Calculated properties

vacuum-separated HfO2 (101) slab containing 5 cation planes and constructed from the tetragonal structure (space group P42/nmc), top and bottom surfaces each with 3 NH3 added per 45 Å², Miller indices of the 3.6 × 3.6 × 5.2 Å cell by PBEsol on r²SCAN+rVV10 geometries (remark: not checked against measurements; it may have no barrier to the lower form; sensitive to the arrangement of H; only metastable) => size of the vacuum-level shift from one face to the other 0.00 eV